Calculated properties

HSE06+D3 run on tetragonal CaSnAs2 (I-42d, #122) finished: theoretical band gap Eg = 1.26 eV